Computed values

* Hf2Li [I4/mmm]: LDA theoretical E_gap 0.00 eV